Calculated properties

r2SCAN+rVV10 gives LiAgTcBr6 [P-31c] a magnetic moment of 0.00 Bohr magnetons per atom.

DFT (r2SCAN) predicts that La₅YAg₄ [P4/mmm] has a magnetic moment of 0.00 Bohr magnetons per atom.